- hexagonal LaRh6Ge4 [P-6m2, hexagonal], Si-on-Ge substitution (Si_Ge) (9-fold site), 12.5% Si: r²SCAN unit-cell parameter a 7.152 angstrom, lattice parameter c 3.874 angstrom, average of the 9 shortest interatomic distances from the doping site 2.480 angstrom, relative change in volume per atom -0.889 %